Simulation summary

[HSE] Hf2SnSSe5 (space group P3m1, #156) (remark: doubtful: it includes the strain energy of another functional's geometry): enthalpy of formation = -1.18 eV atom⁻¹
[r²SCAN] Zn2Si2PSb3 (space group C2, #5) (remark: without LO-TO splitting): ω_max(Γ) = 428 cm^-1
[r²SCAN] CdO (space group Fm-3m, #225), biaxial ε∥ = -1.2%, (001) plane (remark: doubtful: the gap is so narrow that the bands may be crossed or inverted): calculated lowest direct band-gap energy E_dir = 1.472 eV; vs lab value: unstrained CdO (rocksalt, Fm-3m): smallest direct gap 2.3 eV (optical band gap)
[HSE] BeZnGe2As4 (space group I-4, #82), -0.5% [110] uniaxial strain: calculated lowest direct band-gap energy E_dir = 1.559 eV, E_strain = 0.215 meV atom⁻¹, uniaxial stress σ (positive in tension) = -0.649 GPa
[HSE] Ba2FeO3 (space group Immm, #71) (remark: doubtful): enthalpy of formation = -2.29 eV atom⁻¹
[HSE] CsBrF2 (space group P63/mmc): calculated lowest direct band-gap energy E_dir = 4.907 eV, harmonic average of the effective mass of holes over crystal directions = 3.733 m₀, C11 = 16.58 GPa, C12 = 9.16 GPa, C13 = 9.68 GPa, C33 = 17.02 GPa
[PET-OMAD-S+D3(BJ) (machine-learned potential)] In2Se5S (space group P1): lowest q = 0 optical phonon frequency ν_opt (minus sign if imaginary) = 38.48 cm^-1
[DD-RSH-CAM] CdMgSSe (space group Cm, #8): calculated E_gap = 3.35 eV
[SCAN] Rb2InGaS4 (space group P2/m, #10) (remark: doubtful): harmonic average of the effective mass of holes over crystal directions = 0.865 m₀
[r2SCAN+D3(BJ)] Sb2S2Se (space group R-3m, #166), 3 GPa: unit cell dimension a = 3.883 Å, unit-cell edge length c = 27.07 Å, D_calc = 5.449 g/cm3, ⟨dNN⟩ = 2.705 Å, minimum distance from Se to its nearest neighbors = 2.938 Å, first-shell Se bond distance (max.) = 2.938 Å
[r²SCAN] W2IrNi (space group P4/mmm, #123): C13 = 234.4 GPa, C33 = 442.3 GPa, C44 = 191.1 GPa, VRH Poisson's ratio = 0.299, longitudinal sound speed in the polycrystalline material = 5.279 km s⁻¹, polycrystalline shear wave velocity = 2.827 km s⁻¹
[r²SCAN] RuAg4 (space group R-3m), on the lattice of RuPt4: ⟨dNN⟩ = 2.754 Å, mean Ag-site bond distance (CN = 12) = 2.766 Å
[MS-B86bl] RhPb2 (space group I4/mcm, #140): density of states within about 0.2 eV of the Fermi energy = 0.497 states/eV per atom
[AM05] Sc2InGaN4 (space group R3m, #160), +0.8% [0001] uniaxial strain: calculated E_gap = 0.88 eV
[r²SCAN] Ga2AlP2As (space group P-3m1) (remark: without LO-TO splitting): ω_max(Γ) = 283 cm^-1
[r²SCAN] Ta4CoSi (space group I422, #97), +1.6% [110] uniaxial strain: unit cell dimension a = 6.192 Å, unit-cell edge length c = 4.950 Å, D_calc = 14.19 g/cm3, ⟨dNN⟩ = 2.581 Å, minimum distance from Co to its nearest neighbors = 2.475 Å, first-shell Co bond distance (max.) = 2.649 Å